{"formula": "Si3N4", "case": "recoiling N atom, β-Si3N4 structure, on a threefold axis, bonded to 3 Si, 182-atom cell at 0 K, kicked about 3° off [11-20], 22° from pointing at a bonded neighbour, on a line that passes 0.2 Å from the N atom 4.8 Å ahead, one trajectory after a recoil of 32.6 eV", "xc": "r2SCAN molecular dynamics", "number of surviving N vacancies": 1, "number of surviving Si vacancies": 0.00, "number of displaced atoms remaining (interstitial, off-site or antisite)": 1, "like-atom replacement count": 1, "final distance of the primary recoil atom from its original lattice site [Å]": 2.4}